## GaP (R-3m, No. 166), +1% (11-20) biaxial strain
DFT (PBEsol) results
reciprocal of the direction-averaged inverse hole effective mass: 0.210 mₑ
E_strain: 2.260 meV per atom
avg. in-plane stress (+ = tension): 1.770 GPa
expt.: unstrained GaP (phase not stated): hole mass 0.6 m_e (4 K)